the reaction SiCH3* + H* → CH4* + Si* on Si/Ti-terminated Ti5Si3(0001) was studied in rev-vdW-DF2 (remark: a stray imaginary mode, so a lower structure may lie near; the program warned about an electronic state; a lower path, on which other bonds change too, may exist; a much lower path may exist), where its d$_{TS}$(C-Si), breaking bond equals 2.15 Å, its transition-state C–H distance for the bond being formed equals 1.39 Å, its magnitude of the imaginary vibrational wavenumber at the saddle point, slab kept rigid equals 1236 cm^-1, its Q$_{ads}$^TS (Bader, net) equals -0.20 e and its zero-point energy correction to the forward activation energy equals -0.10 eV.

the step SiICH$_3$* → CH$_3$* + SiI* on the tetragonal polymorph of MoSi$_2$, (110) facet, Mo/Si-terminated was studied in rev-vdW-DF2, where its d$_{TS}$(C-Si), breaking bond equals 2.65 Å, its magnitude of the imaginary vibrational wavenumber at the saddle point, slab kept rigid equals 572 cm^-1, its Q$_{ads}$^TS (Bader, net) equals -0.36 e and its zero-point energy correction to the forward activation energy equals -0.09 eV.

Within rev-vdW-DF2, the reaction SiCH3* → CH3* + Si* on Al/Cu-terminated η2-CuAl(001) (axes b < c < a) is found to have a d$_{TS}$(C-Si), breaking bond of 2.40 Å, a magnitude of the imaginary vibrational wavenumber at the saddle point, slab kept rigid of 216 cm^-1, a Q$_{ads}$^TS (Bader, net) of -1.25 e and a zero-point energy correction to the forward activation energy of -0.05 eV.